At the Stillinger-Weber (force field) level, rhombohedral HgZn₄S₂Se₃ in #160 (ε_biax = -2.4% in the (101̄0) plane, all other strains zero) shows an E(ε) − E(0) of 14.36 meV per atom and an average in-plane stress (tensile positive) of -4.536 GPa.
According to SCAN, hexagonal BaHgGe in #194 (remark: doubtful: it includes the strain energy of another functional's geometry) has a ΔEf of -0.7 eV/atom.
At the PBEsol level, TaCu5 in C2/m shows a ΘD (elastic) of 318.6 K.
At the r2SCAN level, Y4Ta2O11 in P-1 shows a me* of 2.71 mₑ.
At the HSE06 level, tetragonal Zr₂N₂O in #139 (ε_biax = +3% in the (100) plane, all other strains zero) shows a computed band gap Eg of 2.8 eV.
At the r2SCAN level, trigonal IrPt₄Ag₃ in #156 (under biaxial strain of +1.5% in the (0001) plane) (remark: doubtful) shows a net spin moment of 0.3 Bohr magnetons per atom.
According to LDA, orthorhombic BaCaRu₂O₆ in #31 (at a pressure of 7.5 GPa) has a density of electronic states g(E) within roughly 0.4 eV on either side of the Fermi level of 0.801 states/eV per atom.
At the CHGNet 0.3.0 (machine-learned potential) level, cubic YWF₆ in #225 (under biaxial strain of +0.5% in the (001) plane) shows an E(ε) − E(0) of 0.760 meV per atom and an average in-plane stress (tensile positive) of 1.170 GPa.
At the r2SCAN level, orthorhombic HgBe₂Te₃ in #44 shows a transverse acoustic velocity vT in polycrystalline form of 2.154 km s⁻¹ and a ΘD (elastic) of 239.9 K.
According to HSE06, rhombohedral Mg₂PbHg₄S₇ in #160 has a ρ_calc of 5.805 g/cc, an avg. NN distance rNN of 2.538 Å, a lattice parameter a of 4.160 Å, a c-axis length of 73.43 Å and an average first-shell bond length around the S site of 2.561 Å.
At the WC level, zinc-blende Si₀.₅Ge₀.₅ in #216 shows a hole effective mass (harmonic mean over directions) of 0.144 mₑ.
At the vdW-DF-cx level, Rb2MgHgF6 in Fm-3m shows a ΔEf of -2.9 eV/atom.